- TiNbGe2Si2 [F222]: PET-MAD-S 1.6 (machine-learned potential) incompressibility 139 GPa
- Ti2PdN [R-3m]: PBEsol incompressibility 203 GPa
- Ni3CuAl4 [P4/mmm]: SevenNet-0 (machine-learned potential) incompressibility 140 GPa
- Ni9Cu2Ag [C2/m]: MACE-MPA-0 (machine-learned potential) incompressibility 182 GPa
- Sr2ZnO3 [Pnma]: rigid-ion Morse (force field) incompressibility 85 GPa
- Ba4Sn2SeS7 [P1]: PBEsol incompressibility 27 GPa
- Na4GaI2Cl3 [Cm]: PBEsol incompressibility 21 GPa
- KRbSrZn2Se4 [Cm]: SevenNet-l3i5+D3(BJ) (machine-learned potential) incompressibility 25 GPa
- Al2TeSBr2 [P-1]: MACE-MPA-0+D3(BJ) (machine-learned potential) incompressibility 17 GPa
- LaAu2Ga2 [I4/mmm]: PBEsol incompressibility 101 GPa
- Rh6Cu3Sn2Si [Immm]: PET-OMat-S (machine-learned potential) incompressibility 187 GPa
- BaMg2Au [R3m]: PBEsol incompressibility 32 GPa
- TaNi [P4/nmm]: PBEsol incompressibility 230 GPa
- AlIn2As3 [P6322]: PBEsol incompressibility 75 GPa
- ScZrRh6 [P4/mmm]: PBEsol incompressibility 225 GPa
- Cd5MgS4TeSe [Pm]: PET-OMAD-S (machine-learned potential) incompressibility 53 GPa